| Crystal | System | Method | Remark | Rh-P distance in the transition state (breaking bond) [Å] | Magnitude of the transition state's imaginary frequency (rigid slab) [cm-1] | Net Bader charge on the adsorbate in the transition state [e] | Zero-point correction to the forward barrier [eV] |
|---|---|---|---|---|---|---|---|
| surface reaction RhCl(PF3)(ads) → RhCl(ads) + PF3(ads) on CN-covered Rh(111) (2.0 CN per nm²) | surface cell area 1.01 nm² | rev-vdW-DF2 | the barrier may be too high, as the path starts above the reactants' lowest state | 3.22 | 58 | -0.15 | -0.04 |